First-principles data

Calculations on Co6NiAgCu4 in Cm with r²SCAN+rVV10 (remark: doubtful: it includes the strain energy of another functional's geometry) yield a formation energy referenced to the Amm2 phases of Co3AgCu2 and Co3NiCu2 of 15.84 meV per atom.